DFT results

## Al4CN2O (I-42m)
SOGGA results
formation energy per atom: -1.3 eV per atom

## MgCdZnSe3 (P3m1)
SCAN results
formation energy per atom: -1.0 eV per atom

## ordered Sr2Sb0.5As0.5 (P4/mmm)
AM05 results
formation energy per atom: -0.7 eV per atom

## V2Pd (P4/nmm)
HSE06 results
formation energy per atom: -0.3 eV per atom

## CsRb2InBr3Cl (Pm)
PET-OMat-S (machine-learned potential) results
formation energy per atom: -1.6 eV per atom

## SrNiLiGa (R3m)
LDA results
remark: doubtful: it includes the strain energy of another functional's geometry
formation energy per atom: -0.3 eV per atom

## MgNiO2 (P4/mmm)
BLYP results
formation energy per atom: -1.8 eV per atom

## LiSb3O4Br2 (Amm2)
PBEsol results
formation energy per atom: -1.4 eV per atom

## Ga4SnSb2S (I-42m)
PET-OMAD-S (machine-learned potential) results
formation energy per atom: -0.2 eV per atom

## Cd2Mg5O7 (R3m)
MACE-MPA-0+D3(BJ) (machine-learned potential) results
formation energy per atom: -2.3 eV per atom

## Sc3Ir2Cu (P4/mmm)
PET-OMAD-S (machine-learned potential) results
formation energy per atom: -0.8 eV per atom

## Ag8In3Sn (Imm2)
PBEsol results
formation energy per atom: -0.1 eV per atom

## Al5NP4 (I-4)
r2SCAN results
formation energy per atom: -0.8 eV per atom

## ordered Cd0.75Hg0.25Se0.625Te0.375 (P3m1)
HSE06 results
formation energy per atom: -0.6 eV per atom

## Al2In2BiAsSb2 (Fmm2)
PBEsol results
formation energy per atom: -0.1 eV per atom

## PbO2 (C2/m)
PBEsol results
formation energy per atom: -0.8 eV per atom
experiment: PbO2 (tetragonal, P42/mnm): formation enthalpy -277.4 kJ/mol (298 K)